isolated Ca⁰–Zn⁰ atom pair, zero of energy at infinitely separated atoms, lowest electronic state obtained
functional: scalar-relativistic CCSD(T)
remark: not checked against measurements; less sure, as one determinant describes the pair poorly
interaction energy (0.3 Å apart): 4368.1 eV
interaction energy (1.3 Å apart): 27.98 eV
interaction energy (1.4 Å apart): 19.97 eV
interaction energy (1.5 Å apart): 14.73 eV
interaction energy (1.6 Å apart): 11.20 eV

YCuSi in P6_3/mmc, No. 194, at the r2SCAN equilibrium geometry
functional: HSE06 + Boltzmann transport with a constant mean free path
remark: not checked against measurements
transverse orbital magnetoresistance Δρ/ρ (averaged over three axes, with field times mean free path at 100 T nm): 1.8 %
transverse orbital magnetoresistance Δρ/ρ (averaged over three axes, with field times mean free path at 1000 T nm): 69 %
longitudinal orbital magnetoresistance Δρ/ρ (averaged over three axes, with field times mean free path at 100 T nm): 0.31 %
longitudinal orbital magnetoresistance Δρ/ρ (averaged over three axes, with field times mean free path at 1000 T nm): 6.3 %

alpha-Al2O3 in R-3c, Pt on Al's site, with the pure elements as reservoirs
functional: HSE06
remark: a hybrid suits this metal reservoir poorly; not checked against measurements
formation energy with Fermi level in mid gap: 9.03 eV
most stable charge with Fermi level in mid gap: 0.00 e
formation energy with Fermi level at valence band top (charge +2): 4.88 eV
formation energy with Fermi level at valence band top (charge +1): 4.97 eV
formation energy with Fermi level at valence band top (charge 0): 9.03 eV
formation energy with Fermi level at valence band top (charge -1): 13.78 eV

Cl/GaAs(110) with 3.0 Cl atoms nm⁻² adsorbed on the originally clean surface, removal of one surface atom as AsCl3(g), 1.35 nm² surface cell
functional: HSE06//r²SCAN+rVV10
remark: not checked against measurements; a rebuilt layer, which a real surface needn't reach; an upper bound
removal energy (at the easiest site found, with any ligands taken from the surface): 4.50 eV

gas-phase reaction Hdmpd → dmpd + H, Hdmpd: 2,4-dimethyl-1,3-pentadiene, dmpd: 2,4-dimethylpentadienyl
functional: CCSD(T)//PBE0-D3(BJ)
remark: not checked against measurements
reaction enthalpy at 298 K: 350.9 kJ/mol

amorphous indium gallium oxide with an atomic In:Ga ratio of 1:1, Ga atom (bonded to 4 O; to 5 O without the defect; 3.98 Å from the defect) at an O vacancy holding one H (charge +1; as H on metal; the missing O was bonded to 2 In and 2 Ga; nearest metals In at 2.2 Å, Ga at 2.4 Å, Ga at 2.4 Å, In at 2.8 Å and Ga at 3.4 Å)
functional: r²SCAN
remark: not checked against measurements; a learned potential made the glass; without the cell's charged background, about 0.2 eV higher per unit of positive charge; with the core hole its sign may differ
initial-state Ga 1s binding-energy shift (relative to its element's mean in the defect-free film): 0.32 eV
initial-state Ga 1s binding-energy shift (relative to the same atom without the defect): 0.18 eV

hydroxylated monoclinic HfO2(-111), with 2.3 terminal OH and 2.3 bridging OH per nm², gain peak (mostly the O-H stretch of weakly hydrogen-bonded OH bonded to two Hf) in the infrared difference spectrum (after less before, reacting groups only, field normal to the surface, 20 cm-1 line width) of the step O-H* + HfI4 → O-HfI3* + HI, 1.3 nm² cell
functional: r²SCAN+rVV10
remark: such values missed their lab check in r2SCAN+rVV10; the product may have lower forms
harmonic wavenumber: 3609 cm-1

the reaction HF* → F* + H* on Al/Ni-terminated NiAl(110)
functional: harmonic transition-state theory on rev-vdW-DF2
remark: this method missed its lab check on barriers
log10 of the forward rate constant in s⁻¹ (200 °C): 11.9
log10 of the forward rate constant in s⁻¹ (300 °C): 11.9
log10 of the forward rate constant in s⁻¹ (400 °C): 11.8
log10 of the backward rate constant in s⁻¹ (300 °C, per site at unit coverages): 2.9
log10 of the reaction probability per collision from the gas (300 °C): -0.4

a-InGaZnO4 (cooling rate 270 K/ps), Zn atom (bonded to 5 O; 3.03 Å from the defect) at interstitial H (charge +1; as a hydroxyl; nearest metals Ga at 2.3 Å, Ga at 2.7 Å, Zn at 2.7 Å, In at 2.8 Å and Zn at 3.0 Å)
functional: r²SCAN
remark: such values missed their lab check; a learned potential made the glass
quadrupole coupling C_Q of ⁶⁷Zn: 21.6 MHz
field-gradient asymmetry η: 0.56

amorphous In-Zn oxide (In:Zn = 2:1), O atom (bonded to 3 In and 1 Zn; to 2 In and 1 Zn without the defect; 3.57 Å from the defect) at interstitial H (charge -1; as a hydroxyl; nearest metals In at 2.6 Å, Zn at 2.7 Å, In at 2.7 Å, In at 2.7 Å and Zn at 2.8 Å)
functional: r²SCAN
remark: not checked against measurements; a learned potential made the glass; it may ionize in a larger cell; metals trap two of the electrons, and in HSE06 such forms are almost never as stable as charge +1; without the cell's charged background, about 0.2 eV higher per unit of positive charge; with the core hole its sign may differ
initial-state O 1s binding-energy shift (relative to its element's mean in the defect-free film): -0.63 eV
initial-state O 1s binding-energy shift (relative to the same atom without the defect): -0.18 eV

zircon-type ZrSiO4, Si vacancy (V_Si), charge -1, spin 1/2, about C1 symmetry, nucleus: O with 1 Si at 1.63 Å and 2 Zr at 2.17 to 2.23 Å, 2.67 Å from the atom with the most spin
functional: r²SCAN on HSE06 geometries
remark: the state is in doubt; in a test radical the isotropic part was over 25% off the all-electron value
isotropic ¹⁷O hyperfine coupling a: -8.31 MHz
axial ¹⁷O hyperfine coupling b (A∥ = a + 2b): -3.84 MHz

Si(100)-(2×1), with one H on each dimer atom, etch step (*Si)2(*SiH)SiF + HF(g) → (*Si)2SiF2 + *SiH2 (HF breaking the Si-Si dimer bond), 1.18 nm² cell
functional: HSE06-D3(BJ)//r²SCAN+rVV10
remark: r2SCAN+rVV10 missed its lab check on barriers
activation barrier (from the adsorbed state): 1.55 eV
transition-state energy (relative to the separated reactants): 1.22 eV
reverse barrier: 2.60 eV